With HSE06, we obtain for the Cu_{Hf} defect in zircon-type hafnium silicate (charge -2, spin 1/2, about C2v symmetry, nucleus: Cu with 4 O at 2.06 to 2.11 Å, part of the defect and with the most spin) (remark: transition-metal guests' couplings missed their lab check; much of the isotropic part may be the PAW potential's error; the orbital term is left out, and may be large) a ⁶³Cu HFC principal component of least magnitude of -87.8 MHz, a principal copper-63 hyperfine component of intermediate magnitude of 193 MHz, a largest-magnitude principal value of the ⁶³Cu hyperfine tensor of -871 MHz and a ⁶³Cu Fermi contact term due to core polarisation of -267 MHz.
With HSE06, we obtain for the Cu_{Ge} defect in rutile germania (charge 0, spin 3/2, about Cs symmetry, nucleus: Cu with 6 O at 1.90 to 1.98 Å, part of the defect and with the most spin) (remark: transition-metal guests' couplings missed their lab check; much of the isotropic part may be the PAW potential's error; the orbital term is left out, and may be large) a ⁶³Cu HFC principal component of least magnitude of -185 MHz, a principal copper-63 hyperfine component of intermediate magnitude of -192 MHz, a largest-magnitude principal value of the ⁶³Cu hyperfine tensor of -219 MHz and a ⁶³Cu Fermi contact term due to core polarisation of -114 MHz.
With HSE06, we obtain for the Cu_{i}-Ga_{Al} associate in alpha-aluminum oxide (space group R-3c, rhombohedral) (charge +2, spin 1/2, about C1 symmetry, nucleus: Cu with 6 O at 1.90 to 2.04 Å and 2 Al at 2.24 to 2.25 Å, part of the defect and with the most spin) (remark: transition-metal guests' couplings missed their lab check; much of the isotropic part may be the PAW potential's error; the orbital term is left out, and may be large) a ⁶³Cu HFC principal component of least magnitude of 311 MHz, a principal copper-63 hyperfine component of intermediate magnitude of -370 MHz, a largest-magnitude principal value of the ⁶³Cu hyperfine tensor of -649 MHz and a ⁶³Cu Fermi contact term due to core polarisation of -212 MHz.